With LDA, we obtain for CsCP (R3m) an electron effective mass m* of 1.38 m₀.